## WZrN2 (P-6m2)
PBEsol results
atomic volume: 12.5 Å^3/atom